Computed values

Q: What does PBEsol give for rhombohedral KTlPb$_{2}$Cl$_{6}$ (space group R3) ((10$\bar{1}$0) plane strained biaxially by +2%)?
A: The lowest optical phonon at the zone centre (negative if imaginary) is 38.63 cm⁻¹, the mean electronic relative permittivity is 3.872 and the long-wavelength refractive index (mean over directions) is 1.968.